First-principles data

Compound & Symmetry & Case & Theory & Remark & Result \\
\hline
α-quartz SiO2 & P3221 & As on Si's site next to a vacancy of O, charge 0, spin 1/2, about C1 symmetry, nucleus: Si with 3 O at 1.62 to 1.63 Å, with the most spin & DD-PBE0 on HSE06 geometries & the isotropic part lacks core polarization & ²⁹Si isotropic hf coupling (A_xx + A_yy + A_zz)/3 -1029 MHz; axial spin-dipolar term b of the ²⁹Si A-tensor (A∥ = a_iso + 2b) -51.0 MHz \\
reaction Ru(cod)(CO)3(g) + 8 (CH3)2NNH2(g) → Ru(s) + 8 CH3NCH2(g) + 8 HCN(g) + 3 CO(g) + 14 H2(g) & - & cod: 1,5-cyclooctadiene & optB88-vdW//rev-vdW-DF2 & this method missed its lab check, putting depositions too far uphill & reaction energy from total electronic energies 16.50 eV; Δ_rG at 200 °C, p_i = 1 bar for every gas -4.52 eV; Δ_rG at 300 °C, p_i = 1 bar for every gas -8.02 eV; Δ_rG at 400 °C, p_i = 1 bar for every gas -11.55 eV \\
gas-phase dissociative ionization e⁻ + SiF3(OSiMe3) → SiF2(OSiMe3) + F⁺ + 2 e⁻ & - & - & B2GP-PLYP-D3(BJ)//ωB97X-D3(BJ) & not checked against measurements & minimum energy thermochemically required for the reaction at 0 K 24.36 eV \\
CoSi2 & Fm-3m & fluorite-type structure, in uniaxial strain normal to (111), lateral lattice held & r²SCAN & not checked against measurements; in r2SCAN an instability sets in before the peak & ideal strength σ_max normalised to the longitudinal elastic modulus 0.117 \\
a single Cu adatom on Co(0001) under 3% of biaxial tension & - & - & RPBE & - & closest Co separation at the energetically most favourable adsorption site 2.44 Å; adatom z coordinate at its ground-state site, with the clean surface's topmost atom at z = 0 1.91 Å; Bader charge at the lowest-energy site -0.03 e; abs(μ_spin) on the adatom (Hirshfeld, lowest site) 0.09 μB; energy in the hcp hollow less that in the fcc hollow -0.025 eV \\
non-polar orthorhombic (Pbcn) Hf0.5Zr0.5O2 with Sc on 3.12% of the cation sites and Ta on 3.12% of the cation sites & - & stress-free, one quasi-random Hf15Zr15ScTaO64 cell & HSE06 on r2SCAN+rVV10 geometries & not checked against measurements & relative energy with respect to the ferroelectric Pca2_1 phase 10.8 meV per formula unit \\
diamond cubic Si & Fd-3m & silicon vacancy paired with substitutional tellurium, total magnetic moment 2 μB for q = 0 and 1 μB for q = -1 & HISS + one-dimensional multiphonon theory with HSE06 coupling & the spin is unsure; such values missed their lab check badly, and real capture can be far faster & electron capture cross-section σ_n at 300 K via direct multiphonon emission, defect charge q = 0 before capture 1.5e-15 cm² \\
ordered Hf0.5Zr0.5O2 & Pc & oxygen vacancy paired with an aluminum substitutional on hafnium, alloy with ordered site occupancies, energetically preferred defect structure taken separately for each charge & HSE & not checked against measurements & acceptor level (0/-1) above E_v 4.32 eV; ∂(ε(0/-1) − E_VBM)/∂P 7 meV/GPa; pressure coefficient of E_C − ε(0/-1) 4 meV/GPa \\
F segregated to the coincidence interface between Rh(111) and Ti(0001) & - & 1.00 nm² of interface per solute atom, supercell with 16:13 surface cells, rotation angle 13.9°, in-plane strains in Ti of 1.6% and 1.6% & r²SCAN & this method missed its lab check; an idealized interface, with no sites tried inside the Ti; a lower structure may exist; the conductor would break within itself first & Rice-Wang change in cleavage work per impurity atom (negative when embrittling), impurity left on the Ti side of the cleaved interface -2.19 eV; solute-induced change in work of separation, with the solute on the Ti side after fracture -0.35 J/m² \\
rocksalt TiN & - & migration of the In_Ti–V_Ti pair, path: the lowest for long-range travel & RPBE & not checked against measurements & diffusion energy barrier 3.48 eV \\
the reaction RuO4* → RuO3* + O* on Al-terminated RuAl(100) & - & - & rev-vdW-DF2 & the barrier may be too low, as DFT didn't follow the whole path & breaking Ru-O bond distance at the TS 3.14 Å; magnitude of the TS imaginary frequency with the slab atoms held fixed 57 1/cm; zero-point energy contribution to the forward activation barrier -0.04 eV \\
monoclinic HfO2 & - & carbon substitutional on oxygen, charge +3, at a 3-fold site of O, C1 symmetry, local vibrational mode: the highest of 2 & RPBE at r2SCAN's lattice & its lab check passed, but had no case like this & harmonic wavenumber 1012 1/cm \\
an extra Cl atom in amorphous Ta36Si14N50 & - & mean over cells, no tunneling & RPBE + harmonic transition-state theory on rescaled r2SCAN geometries and vibrations & not checked against measurements; a most stable site has a host atom moved to another place, and a lower one may have been missed; the glass itself settled at a site, which makes this unsure; leaves out a cell with no converged saddle; for H in metallic glasses such barriers are mostly above the measured ones; a learned potential made the glass; may be off by several orders of magnitude & base-10 logarithm of the diffusivity in m²/s at 25 °C -73.6; base-10 logarithm of the diffusivity in m²/s at 100 °C -60.2; base-10 logarithm of the diffusivity in m²/s at 400 °C -36.5 \\
a 5-atom Au cluster on bare wurtzite ZnO(10-10) & - & lowest flat-lying form & r2SCAN+rVV10 & - & shortest Au-Au distance in the cluster 2.62 Å; nearest-neighbour distance to surface O 2.17 Å; Σq_Bader over the cluster atoms -0.02 e; net Hirshfeld spin moment of the cluster 0.6 μB; E_adh, frozen free-cluster reference (positive = bound) 4.66 eV \\
polar orthorhombic (Pca21) ZrO2 with Fe on 18.8% of the cation sites and compensating vacancies on 4.69% of the O sites & - & stress-free, one quasi-random Zr26Fe6O61 cell, uniform polarization reversal with oxygen crossing the cation planes, through Pbcm & HSE06 on r2SCAN+rVV10 geometries & not checked against measurements & barrier height for polarization switching 146.9 meV per formula unit \\
amorphous Si40O70 cell representing SiOₓ at x = 1.75 & - & one Ar atom, TS geometry at one supercell's bottleneck, ringed by 7 Si and 6 O atoms and centred 2.44 Å from the nearest atom of the empty host, with a closest Ar–O contact of 2.71 Å & r2SCAN+rVV10 & the glass is a bond-switching model & QTAIM charge of Ar -0.01 e; maximum displacement magnitude among the glass matrix atoms 0.28 Å; ΔE_strain of the amorphous host 0.21 eV \\
GaN & P6_3mc & periodically ordered alloy containing 1 Fe_Ga per 8 Ga lattice sites, wurtzite-type, uncharged Ga7FeN8 cell in space group P3m1, [0001] tensile loading with all other stresses relaxed to zero & r²SCAN & - & Ga-N bond length (most elongated bond of this type) under a tensile strain of 12.5% 2.190 Å; Ga-N bond length (most elongated bond of this type) under a tensile strain of 13.9% 2.258 Å; Ga-N bond length (most elongated bond of this type) under a tensile strain of 15% 2.304 Å; Ga-N bond length (most elongated bond of this type) under a tensile strain of 15.6% 2.336 Å; Ga-N bond length (most elongated bond of this type) under a tensile strain of 16.2% 2.382 Å; Ga-N bond length (most elongated bond of this type) under a tensile strain of 17.5% 2.489 Å \\
an isolated pair of neutral Ti and V atoms & - & lowest electronic state found, head-on collision, by centre-of-mass energy & scalar-relativistic ωB97M-V & not checked against measurements & turning-point distance for a collision energy of 1 eV 1.536 Å; turning-point distance for a collision energy of 3 eV 1.448 Å; turning-point distance for a collision energy of 10 eV 1.303 Å; turning-point distance for a collision energy of 30 eV 1.123 Å; turning-point distance for a collision energy of 100 eV 0.895 Å; turning-point distance for a collision energy of 300 eV 0.692 Å \\
the gas-phase reaction [Ba(OtBu)2]2 → 2 Ba(OtBu)2 & - & - & a collision-limit estimate on PBE0-D3(BJ) & not checked against measurements & log₁₀ of the upper-bound high-pressure-limit rate coefficient in s⁻¹ at 200 °C -1.0; log₁₀ of the upper-bound high-pressure-limit rate coefficient in s⁻¹ at 300 °C 3.1; log₁₀ of the upper-bound high-pressure-limit rate coefficient in s⁻¹ at 400 °C 5.9 \\
free-standing (001) slab of tetragonal (P42/nmc) ZrO2 with 6 cation layers & - & Miller indices referred to a 3.6 × 3.6 × 5.2 Å cell, NH substituted for O, 1 per 26 Å² surface cell on each side & r2SCAN+rVV10 & not checked against measurements & effective CN in cation plane 1, numbered from the surface inward and averaged over both faces 4.8; effective CN in cation plane 2, numbered from the surface inward and averaged over both faces 6.0; effective CN in cation plane 3, numbered from the surface inward and averaged over both faces 6.3 \\
the aqueous equilibrium [Sr(H2O)9]²⁺ + C4H4O6²⁻ ⇌ [Sr(C4H4O6)(H2O)6] + 3 H2O & - & ligand, in any protonation state: L-tartrate & r2SCAN-D4/SMD//B3LYP-D4 with 12 explicit outer waters & the same calculation in ωB97M-V/SMD missed its lab check; the method's mean absolute error on like measurements is 1.9 log units & common logarithm of the equilibrium binding constant at 25 °C 0.5 \\
(0001) face of beta-Si3N4 carrying 6.0 OH and 6.0 NH groups per square nanometer & - & etch step (*N)2SiF2 + HF(g) + NH3(g) → (*N)SiF3 + *NH + NH3(g) (HF breaking the Si-N back bond, with NH3 as the proton's relay; once the site has reacted with 1 HF; the site also has a dative bond to *NH2), simulation cell of 1.50 nm² & r2SCAN+rVV10 & this method missed its lab check on barriers; a higher saddle may lie on the way; a lower adsorbed state, with the proton already passed, may exist; a lower path may exist; a proton is already shared or passed in the adsorbed state; the saddle covers only a later part of the step; the surface is metastable, as it has a lower form & energy barrier from the adsorbed reactants to the transition state 1.68 eV \\
stack of two antiparallel ZrSe2 monolayers slipping from the AbC AcB to the AbC BaC stacking sequence & - & registry given bottom first, anions in caps & r2SCAN+rVV10 & not checked against measurements & change in the vacuum-to-vacuum electric potential difference, top minus bottom -128.4 mV; switchable 2D sheet polarization (half the size of the change in dipole per area normal to the plane) 0.569 pC/m; binding energy between the layers 16.51 meV/Å^2; interlayer slip barrier 13.07 meV per unit cell; barrier height per unit area along the sliding path 1.050 meV/Å^2; maximum shear stress along the interlayer sliding path 241 MPa \\
P/θ-TaN(0001) (single adatom, clean Ta-terminated surface) & - & - & rev-vdW-DF2 & the same calculation in r2SCAN+rVV10 missed its lab check on barriers & E_d (hopping, easiest direction) 0.739 eV \\